[r²SCAN] CuAl2-type dimanganese boride, (2 1 1) surface: electron work function = 4.65 eV
[r2SCAN+rVV10] Sc4SeS2 (Cmcm, orthorhombic), (0 2 3) surface: surface energy = 1.05 J m-2
[r²SCAN] Ru5ZnSi4 (P4/mmm, tetragonal): ρ_calc = 9.03 g cm⁻³, decomposition energy (negative if stable) = 5 meV/atom, E_coh per atom = 5.74 eV per atom, N(EF) = 0.31 per eV per atom
[HSE06 with spin-orbit coupling] ScInS3 (Cmc21, orthorhombic): calculated band gap = 2.67 eV
[r²SCAN] K3CdB5O10 (P21/c): formation energy from the elements = -2.41 eV per atom
[r²SCAN] DyZnAsO (P4/nmm, tetragonal): lightest principal electron mass = 0.41 m0, maximum directional electron effective mass = 1.04 m0, interband spacing to the next-higher band at the electron band edge = 0.06 eV, smallest vertical gap to the next band up among states near the conduction band edge = 0.05 eV, absolute CBM offset between spin channels = 0.00 eV, smallest principal effective mass of holes = 0.28 m0
[HSE] HgZnSeS (R3m, rhombohedral): calculated minimum direct energy gap = 1.17 eV, ρ_calc = 6.39 g cm⁻³, decomposition energy (negative if stable) = 69 meV/atom
[r²SCAN] Zr2PbN (P63/mmc, hexagonal), (0001) surface: surface energy = 1.24 J m-2
[r²SCAN] hcp nickel (P63/mmc, hexagonal), (10-10) surface: surface energy = 2.16 J m-2 [expt.: Ni (Fm-3m): mean surface energy = 1.86 J/m² (in ultra high vacuum or helium)]
[r2SCAN+rVV10] Ti6ON2 (Pnnm, orthorhombic), (1 1 0) surface: surface energy = 2.69 J m-2
[HSE] gahnite (zinc aluminate) (remark: or more): min[E_CB2(k) − E_CB1(k)] for k near the CBM (HSE06) = 3 eV
[r²SCAN] ZrPt2Cu (Pmmn, orthorhombic), (1 0 0) surface: surface energy = 1.72 J m-2